{"compound": "TaMoS4", "space_group": "P-6m2", "system": "As substituting for S (next to 3 Mo), 1 in 16", "method": "r2SCAN+D3(BJ)", "DOS near E_F (about ±0.4 eV) [states/eV per atom]": 0.482}
{"compound": "tetragonal LaCoSi3", "space_group": "#107", "method": "TM", "DOS near E_F (about ±0.4 eV) [states/eV per atom]": 0.369}
{"compound": "Mg4AuCu", "space_group": "I422", "system": "Ag substituting for Cu, 1 in 4", "method": "PBEsol", "DOS near E_F (about ±0.4 eV) [states/eV per atom]": 0.360}
{"compound": "C40 tantalum disilicide", "space_group": "#181", "method": "LDA", "DOS near E_F (about ±0.4 eV) [states/eV per atom]": 0.305}
{"compound": "Ti3Ta3Ge4", "space_group": "C2", "system": "neutral Ti vacancy (site 1 of 2), 30-atom cell", "method": "HSE06", "DOS near E_F (about ±0.4 eV) [states/eV per atom]": 0.359}
{"compound": "hexagonal CaScB4", "space_group": "#191", "system": "Zr_Sc defect, sublattice concentration 1/4", "method": "PBEsol", "DOS near E_F (about ±0.4 eV) [states/eV per atom]": 0.259}
{"compound": "rhombohedral SrNi12B6", "space_group": "#166", "system": "Au_Ni defect (3-fold site), 4.17% Au-doped", "method": "PBEsol", "DOS near E_F (about ±0.4 eV) [states/eV per atom]": 0.493}
{"compound": "Ba2Ag3In4Ga", "space_group": "P-4m2", "method": "r2SCAN", "DOS near E_F (about ±0.4 eV) [states/eV per atom]": 0.519}
{"compound": "tetragonal Rh5AuIn4", "space_group": "#123", "system": "Pd_Rh defect (next to 8 In and 6 Rh), sublattice concentration 1/20", "method": "N12", "DOS near E_F (about ±0.4 eV) [states/eV per atom]": 0.553}
{"compound": "orthorhombic In7As5Sb2", "space_group": "#71", "method": "HSE06", "DOS near E_F (about ±0.4 eV) [states/eV per atom]": 0.456}
{"compound": "monoclinic Hf7TiC8", "space_group": "#12", "system": "Sc_Hf defect (site 4 of 4), 7.14% Sc-doped", "method": "PBEsol", "DOS near E_F (about ±0.4 eV) [states/eV per atom]": 0.168}
{"compound": "tetragonal Mg4Sc5Au", "space_group": "#123", "system": "Ag_Mg defect (8-fold site), sublattice concentration 1/16", "method": "HSEsol", "DOS near E_F (about ±0.4 eV) [states/eV per atom]": 0.655}
{"compound": "purple plague (AuAl2)", "space_group": "Fm-3m", "system": "Rh substituting for Al, 1 in 32", "method": "HSE06", "remark": "doubtful", "DOS near E_F (about ±0.4 eV) [states/eV per atom]": 0.296}
{"compound": "Fe2O3", "space_group": "R-3c", "system": "Co substituting for Fe, 1 in 16", "method": "r2SCAN", "DOS near E_F (about ±0.4 eV) [states/eV per atom]": 0.246, "spin polarization around the Fermi energy [%]": -95.45, "total spin magnetic moment of the cell [μ_B]": 47, "largest local magnetic moment (spin contribution) [μ_B]": 3.925}
{"compound": "orthorhombic Pt3Ge2", "space_group": "#63", "method": "LDA", "DOS near E_F (about ±0.4 eV) [states/eV per atom]": 0.401}
{"compound": "Ta4Pt5Zn", "space_group": "P4/mmm", "method": "r2SCAN+SOC", "DOS near E_F (about ±0.4 eV) [states/eV per atom]": 0.466}
{"compound": "triclinic Ba5Sr4Ca4", "space_group": "#2", "system": "La_Sr defect, sublattice concentration 1/8", "method": "r2SCAN+SOC", "DOS near E_F (about ±0.4 eV) [states/eV per atom]": 1.374}
{"compound": "monoclinic La2Pd3Ge5", "space_group": "#15", "system": "neutral Ge_i defect, 40-atom host supercell", "method": "PBEsol", "DOS near E_F (about ±0.4 eV) [states/eV per atom]": 0.352}
{"compound": "orthorhombic TiWB2", "space_group": "#26", "system": "neutral Ti_W defect, 32-atom host supercell", "method": "LDA", "DOS near E_F (about ±0.4 eV) [states/eV per atom]": 0.240}
{"compound": "tetragonal TiCoRhAl", "space_group": "#119", "method": "optB88-vdW", "DOS near E_F (about ±0.4 eV) [states/eV per atom]": 0.655, "spin polarization around the Fermi energy [%]": 28.35, "largest local magnetic moment (spin contribution) [μ_B]": 0.758}
{"compound": "orthorhombic LaCu2SnSb", "space_group": "#67", "method": "HSE06", "DOS near E_F (about ±0.4 eV) [states/eV per atom]": 0.129}
{"compound": "AlB2-type molybdenum diboride", "system": "N_B defect, 6.25% N-doped", "method": "vdW-DF3-opt2", "DOS near E_F (about ±0.4 eV) [states/eV per atom]": 0.420}
{"compound": "MgZr2Ir3", "space_group": "P4/mmm", "system": "Pt substituting for Ir (next to 6 Ir, 4 Mg and 4 Zr), 1 in 12", "method": "HSEsol", "DOS near E_F (about ±0.4 eV) [states/eV per atom]": 0.380}
{"compound": "triclinic Hf4TaNbSe6Te6", "space_group": "#1", "method": "HSE06+D3(BJ)", "DOS near E_F (about ±0.4 eV) [states/eV per atom]": 0.323}